Computed values

Formula; Symmetry; Case; Functional; Computed Eg^dir [eV]
NaAlPo2; I4/mcm; (101) slab, 5.3 Å thin film; mBEEF; 2.045